Computed values

Q: What does r²SCAN+D3(BJ) give for BiSbAs2 (space group R3m) (+0.5% uniaxial strain along [1-100])?
A: The lowest zone-centre optic mode frequency (negative when imaginary) is 45.72 cm^-1.

Q: What does PET-OMAD-S (machine-learned potential) give for MgCu4P2 (space group P4_2/mnm)?
A: The stiffness matrix element C44 is 38.25 GPa, the Poisson's ratio νH in the Hill approximation is 0.358, the polycrystalline longitudinal elastic wave velocity vl is 5.216 km s⁻¹, the transverse acoustic velocity vT in polycrystalline form is 2.455 km s⁻¹ and the Debye temperature from elastic constants is 347.5 K.

Task: estimate the PBEsol result for TiRu2Sb (space group P4/mmm).
Answer: stiffness matrix element C13 173.0 GPa, stiffness matrix element C33 316.9 GPa, stiffness matrix element C44 90.59 GPa, direction-averaged Drude plasma frequency 3.779 eV, ħω_p,ab 3.040 eV and ωp ∥ c 4.934 eV

Q: What does PET-OMat-S (machine-learned potential) give for CoNiB2 (space group Amm2) (at 12 GPa)?
A: The atomic volume is 7.6 Å3/atom.

Task: estimate the r²SCAN result for Ag4TiTe4 (space group I-42m) (-4.5% biaxial strain in the (110) plane, other dimensions held).
Answer: mean nearest-neighbour (NN) spacing 2.669 Å, d_min(Te–first shell) 2.638 Å and largest Te–ligand distance in the first coordination shell 2.742 Å

Task: estimate the PBEsol result for ordered Pb2SnSe0.5Te2.5 (space group P3m1).
Answer: formation energy -0.37 eV per atom

Q: What does r²SCAN give for ordered Zn0.25Cd0.75S (space group P-43m)?
A: The mean electronic dielectric constant ε∞ is 5.511, the isotropically averaged refractive index n(λ → ∞) is 2.348 and the optical birefringence (extraordinary minus ordinary) is 0.000.

Q: What does r²SCAN give for LiAgPb2I6 (space group R3) (at 8 GPa) (remark: doubtful: two programs disagree under PBEsol)?
A: The calculated VBM–CBM gap is 2.68 eV.